Task: estimate the HSE06 result for SnSi<sub>5</sub> (P2/m, monoclinic).
Answer: calculated smallest direct gap 0.606 eV

Q: What does HSE06 give for LiNaAl2S4 (I-4) (on the lattice of LiAgAl2S4)?
A: The calculated smallest direct gap is 4.903 eV.

Measurements on SnO2 (P42/mnm) at ambient pressure find a band gap of 3.5 eV (approximate).
Q: What does PBEsol+D3(BJ) give for SnO<sub>2</sub> (Ibam, orthorhombic) (at 6 GPa)?
A: The calculated smallest direct gap is 0.680 eV.

Q: What does r²SCAN give for Cd<sub>3</sub>BeO<sub>4</sub> (I-42m, tetragonal)?
A: The calculated smallest direct gap is 0.824 eV.

Task: estimate the N12-SX result for La4N2S3 (C2/c).
Answer: calculated smallest direct gap 2.735 eV

Q: What does r²SCAN give for Mg2Hg4Se5S (Cm) (+0.75% biaxial strain in the (100) plane)?
A: The calculated smallest direct gap is 0.656 eV.

Q: What does DD-RSH-CAM give for MgZn3SSe3 (P3m1)?
A: The calculated smallest direct gap is 3.369 eV.

Q: What does mBJ give for AlInS<sub>2</sub> (Cc, monoclinic)?
A: The calculated smallest direct gap is 1.521 eV.

Task: estimate the PBEsol result for Sc<sub>3</sub>YS<sub>8</sub> (P1, triclinic).
Answer: calculated smallest direct gap 1.616 eV

Q: What does PBEsol give for ZnCdMg<sub>2</sub>O<sub>4</sub> (R-3m, rhombohedral) (+1% uniaxial strain along [0001])?
A: The calculated smallest direct gap is 1.721 eV.

Task: estimate the DD-RSH-CAM result for Cs2POF5 (I4mm).
Answer: calculated smallest direct gap 10.21 eV

Task: estimate the HSE12s result for Cs<sub>2</sub>TeO<sub>4</sub> (I-42m, tetragonal).
Answer: calculated smallest direct gap 5.234 eV